* BeZnS2 (Pmn21, #31), (010) slab, d_slab = 7.2 Å: HSE12s theoretical bandgap energy 4.16 eV